As measured, Ta0.4W0.6 (alloy, Im-3m) has a Young's modulus of 290 GPa (polycrystal, powder metallurgy, read from smoothed curve). With EAM (force field), we obtain for Ta₂W₃ (space group I4/mmm, no. 139) a G_H of 113.7 GPa, a Hill Young's modulus E_H of 296.8 GPa, a single-crystal elastic constant C11 of 380.9 GPa, a single-crystal elastic constant C12 of 189.9 GPa, a single-crystal elastic constant C13 of 189.8 GPa and a single-crystal elastic constant C33 of 384.5 GPa. Calculations on Cr₃Ru₇ (space group C2/m, no. 12) with SevenNet-0 (machine-learned potential) yield a G_H of 26.10 GPa, a Hill Young's modulus E_H of 75.62 GPa, a ν (Hill average) of 0.449, a polycrystalline longitudinal elastic wave velocity v_l of 5.109 km/s, an aggregate shear-wave velocity V_S of 1.561 km/s and a θ_D^el of 223.0 K. With MACE-MPA-0 (machine-learned potential), we obtain for Rh3Co13 (space group Cmm2) a G_H of 91.92 GPa, a Hill Young's modulus E_H of 240.0 GPa, a ν (Hill average) of 0.306, a polycrystalline longitudinal elastic wave velocity v_l of 5.856 km/s, an aggregate shear-wave velocity V_S of 3.099 km/s and a θ_D^el of 454.9 K. With SevenNet-0 (machine-learned potential), we obtain for GaIr₄La₂Sn₃ (space group P-4m2, no. 115) a G_H of 13.40 GPa, a Hill Young's modulus E_H of 38.75 GPa, a single-crystal elastic constant C11 of 137.7 GPa, a single-crystal elastic constant C12 of 95.63 GPa, a single-crystal elastic constant C13 of 122.3 GPa and a single-crystal elastic constant C33 of 155.6 GPa. With PET-OMAD-S (machine-learned potential), we obtain for Hf3TiRh4Si4 (space group Cc) a G_H of 85.97 GPa, a Hill Young's modulus E_H of 222.5 GPa, a Γ-point frequency of the computational cell's topmost phonon branch of 400.0 cm⁻¹, a total energy with respect to the Pm-ordered phase of 1.204 meV per atom, a ν (Hill average) of 0.294 and a polycrystalline longitudinal elastic wave velocity v_l of 5.389 km/s. With PET-OMat-S (machine-learned potential), we obtain for CrPd₆Pt (space group P4/mmm, no. 123) a G_H of 60.40 GPa, a Hill Young's modulus E_H of 151.7 GPa, a single-crystal elastic constant C11 of 187.1 GPa, a single-crystal elastic constant C12 of 35.90 GPa, a single-crystal elastic constant C13 of 79.94 GPa and a single-crystal elastic constant C33 of 170.4 GPa. With PET-OMat-S (machine-learned potential), we obtain for Ge₃Sc₄Si₅ (space group Cm, no. 8) a G_H of 67.49 GPa, a Hill Young's modulus E_H of 160.8 GPa, a ν (Hill average) of 0.191, a polycrystalline longitudinal elastic wave velocity v_l of 6.438 km/s, an aggregate shear-wave velocity V_S of 3.979 km/s and a θ_D^el of 503.5 K. Calculations on Pt₅Re (space group P-62m, no. 189) with PET-OMAD-S (machine-learned potential) yield a G_H of 81.62 GPa, a Hill Young's modulus E_H of 223.5 GPa, a single-crystal elastic constant C11 of 420.9 GPa, a single-crystal elastic constant C12 of 229.4 GPa, a single-crystal elastic constant C13 of 202.5 GPa and a single-crystal elastic constant C33 of 454.6 GPa. Calculations on Ag3AuS6 (space group P1) with DFT (PBEsol) yield a G_H of 11.19 GPa, a Hill Young's modulus E_H of 30.86 GPa, a ν (Hill average) of 0.379, a polycrystalline longitudinal elastic wave velocity v_l of 3.108 km/s, an aggregate shear-wave velocity V_S of 1.372 km/s and a θ_D^el of 170.1 K. With SevenNet-l3i5+D3(BJ) (machine-learned potential), we obtain for C₂H₈CdI₂N₄Te₂ (space group P2₁/c, no. 14) a G_H of 4.20 GPa, a Hill Young's modulus E_H of 11.13 GPa, a ν (Hill average) of 0.324, a polycrystalline longitudinal elastic wave velocity v_l of 2.098 km/s, an aggregate shear-wave velocity V_S of 1.070 km/s and a θ_D^el of 139.1 K. With MACE-MPA-0 (machine-learned potential), we obtain for GeMgO₆Sc₂ (space group R3, no. 146) a G_H of 85.44 GPa, a Hill Young's modulus E_H of 216.4 GPa, a single-crystal elastic constant C11 of 295.0 GPa, a single-crystal elastic constant C12 of 125.0 GPa, a single-crystal elastic constant C13 of 81.79 GPa and a single-crystal elastic constant C33 of 238.4 GPa. With MACE-MPA-0 (machine-learned potential), we obtain for MnNbNi₂ (space group I4/mmm, no. 139) (on the lattice of MoMnNi2) a G_H of 92.75 GPa, a Hill Young's modulus E_H of 242.3 GPa, a single-crystal elastic constant C11 of 253.6 GPa, a single-crystal elastic constant C12 of 171.6 GPa, a single-crystal elastic constant C13 of 170.3 GPa and a single-crystal elastic constant C33 of 371.7 GPa. With SevenNet-l3i5 (machine-learned potential), we obtain for AlCoO₆Sc₂ (space group R3, no. 146) a G_H of 39.75 GPa, a Hill Young's modulus E_H of 110.3 GPa, a single-crystal elastic constant C11 of 250.4 GPa, a single-crystal elastic constant C12 of 172.6 GPa, a single-crystal elastic constant C13 of 105.2 GPa and a single-crystal elastic constant C33 of 222.5 GPa. Calculations on Sn4SiS4Se6 (space group P3m1) with PET-OMat-S+D3(BJ) (machine-learned potential) yield a G_H of 19.64 GPa, a Hill Young's modulus E_H of 50.68 GPa, a single-crystal elastic constant C11 of 116.9 GPa, a single-crystal elastic constant C12 of 45.51 GPa, a single-crystal elastic constant C13 of 17.05 GPa and a single-crystal elastic constant C33 of 37.88 GPa. With PET-OMat-S (machine-learned potential), we obtain for N₃NbTaTi (space group P3m1, no. 156) a G_H of 103.3 GPa, a Hill Young's modulus E_H of 276.2 GPa, a single-crystal elastic constant C11 of 413.1 GPa, a single-crystal elastic constant C12 of 170.0 GPa, a single-crystal elastic constant C13 of 248.8 GPa and a single-crystal elastic constant C33 of 376.5 GPa. With MACE-MPA-0 (machine-learned potential), we obtain for PtCu6Al7 (space group P2/m) (remark: doubtful: it relaxed to a cell whose proportions differ from the given one's by over 8%) a G_H of 35.28 GPa, a Hill Young's modulus E_H of 96.94 GPa, a ν (Hill average) of 0.374, a polycrystalline longitudinal elastic wave velocity v_l of 5.111 km/s, an aggregate shear-wave velocity V_S of 2.294 km/s and a θ_D^el of 323.2 K. With MACE-MPA-0 (machine-learned potential), we obtain for N₅Nb₂TiZr₂ (space group R3m, no. 160) a G_H of 104.6 GPa, a Hill Young's modulus E_H of 278.4 GPa, a single-crystal elastic constant C11 of 403.2 GPa, a single-crystal elastic constant C12 of 194.0 GPa, a single-crystal elastic constant C13 of 225.0 GPa and a single-crystal elastic constant C33 of 365.9 GPa. Calculations on stannic sulfide (space group R-3m, no. 166) with r2SCAN+rVV10 yield a G_H of 22.89 GPa, a Hill Young's modulus E_H of 56.61 GPa, a single-crystal elastic constant C11 of 135.4 GPa, a single-crystal elastic constant C12 of 35.70 GPa and a single-crystal elastic constant C13 of 11.37 GPa. In the lab, GeO2 (amorphous) shows a Poisson's ratio of 0.209 (298 K). In the lab, GeO2 (amorphous, glass) shows a Young's modulus of 43.3 GPa. In the lab, GeO2 (rutile, P42/mnm) shows a longitudinal speed of sound of 8.56 km/s (293 K, Hill average of single-crystal elastic constants, ultrasonic pulse) and a transverse speed of sound of 4.9 km/s (298 K). In the lab, GeO2 (tetragonal, P42/mnm) shows a shear modulus of 150 GPa (isotropic average). With DFT (PBEsol), we obtain for α-PbO2-type GeO2 (space group Pbcn) a G_H of 133.4 GPa, a Hill Young's modulus E_H of 337.6 GPa, a ν (Hill average) of 0.266, a polycrystalline longitudinal elastic wave velocity v_l of 8.164 km/s and an aggregate shear-wave velocity V_S of 4.611 km/s. Calculations on Au₄Ca₅Cd (space group P4/mmm, no. 123) with SevenNet-0 (machine-learned potential) yield a G_H of 15.36 GPa, a Hill Young's modulus E_H of 41.14 GPa, a single-crystal elastic constant C11 of 63.17 GPa, a single-crystal elastic constant C12 of 34.50 GPa, a single-crystal elastic constant C13 of 33.47 GPa and a single-crystal elastic constant C33 of 55.61 GPa. With r2SCAN+D3(BJ), we obtain for BrHSeTi (space group R3m, no. 160) (on the lattice of HfSeHBr) a G_H of 16.52 GPa, a Hill Young's modulus E_H of 40.36 GPa, a single-crystal elastic constant C11 of 91.90 GPa, a single-crystal elastic constant C12 of 41.82 GPa and a single-crystal elastic constant C13 of -0.65 GPa. With PET-MAD-S 1.6 (machine-learned potential), we obtain for C₃Ge₁₃ (space group R3m, no. 160) a G_H of 50.65 GPa, a Hill Young's modulus E_H of 127.2 GPa, a single-crystal elastic constant C11 of 151.9 GPa, a single-crystal elastic constant C12 of 43.00 GPa, a single-crystal elastic constant C13 of 50.62 GPa and a single-crystal elastic constant C33 of 196.2 GPa. Calculations on Al₅Nb (space group R32, no. 155) with MACE-MPA-0 (machine-learned potential) yield a G_H of 70.84 GPa, a Hill Young's modulus E_H of 180.1 GPa, a single-crystal elastic constant C11 of 202.9 GPa, a single-crystal elastic constant C12 of 92.60 GPa, a single-crystal elastic constant C13 of 75.96 GPa and a single-crystal elastic constant C33 of 295.3 GPa. Calculations on BSiTi₃ (space group Cmcm, no. 63) (on the lattice of Ti3SiC) with SevenNet-l3i5 (machine-learned potential) yield a G_H of 51.52 GPa, a Hill Young's modulus E_H of 139.2 GPa, a ν (Hill average) of 0.351, a polycrystalline longitudinal elastic wave velocity v_l of 7.101 km/s, an aggregate shear-wave velocity V_S of 3.401 km/s and a θ_D^el of 476.9 K.